Simulation summary

Crystal & Space group & Case & Functional & Result \\
\hline
cubic potassium trifluorocuprate(II) & - & - & DFT-PBEsol & density of states within about 0.4 eV of the Fermi energy 0.334 states/eV per atom \\
L11 PtCu & - & substitutional Sn impurity at the Pt site, 1 of 16 replaced & DFT-HSE06 & density of states within about 0.4 eV of the Fermi energy 0.353 states/eV per atom \\
RhPt$_3$Al$_4$ & No. 146 & substitutional Pb impurity at the Al site (next to 6 Al, 5 Pt and 2 Rh), 1 of 16 replaced & HISS & density of states within about 0.4 eV of the Fermi energy 0.327 states/eV per atom \\
B2 NiAl & Pm-3m & W substituting for Ni, 1 in 16 & optB88-vdW & density of states within about 0.4 eV of the Fermi energy 0.468 states/eV per atom \\
Ba$_3$MgY$_3$Se$_8$ & No. 166 & neutral missing Y atom, 30-atom host supercell & r2SCAN+SOC & density of states within about 0.4 eV of the Fermi energy 0.286 states/eV per atom \\
Sc$_4$Rh$_3$Cu & No. 123 & neutral interstitial N atom, 32-atom host supercell & DFT-HSE06 & density of states within about 0.4 eV of the Fermi energy 0.323 states/eV per atom \\
Pd$_2$AuSnSb & No. 156 & - & DFT-r2SCAN & density of states within about 0.4 eV of the Fermi energy 0.371 states/eV per atom \\
FeIr$_4$Co$_3$ & No. 139 & neutral Fe-on-Ir antisite, 32-atom host supercell & SOGGA & density of states within about 0.4 eV of the Fermi energy 1.395 states/eV per atom; spin polarization around the Fermi energy -5.00 %; largest local magnetic moment (spin contribution) 2.636 Bohr magnetons \\